formula & case & method & remark & segregation energy from the same defect in bulk NiAl (negative if bound) [eV] \\
\hline
diffusion of the pair of substitutional S and a vacancy on Ni sites along the coincidence interface of NiAl(110) with N-terminated wurtzite AlN(000-1) & matched at 8:11 surface cells, rotated by 12.4°, AlN strained by 3.7% and -2.7% & RPBE & the same calculation in r2SCAN missed its lab check; an idealized interface & -3.36 \\
diffusion of the pair of substitutional S and a vacancy on Ni sites along the coincidence interface of NiAl(110) with Ru(0001) & matched at 8:15 surface cells, rotated by 30°, Ru strained by -0.2% and -2.2% & r²SCAN & this method missed its lab check; an idealized interface & -2.41 \\
diffusion of the Al self-interstitial along the coincidence interface of NiAl(110) with O-terminated α-quartz SiO2(0001) & matched at 15:8 surface cells, rotated by 30°, SiO2 strained by 2.9% and 0.8% & GGA-PBEsol & the same calculation in r2SCAN missed its lab check; an idealized interface; the defect's lowest form includes an antisite, and might come apart & -6.08 \\